* the gas-phase oxidative addition Rh(EtCp) + PH3 → RhH(EtCp)(PH2): ωB97X-D3(BJ) Rh Hirshfeld charge (product) 0.21 e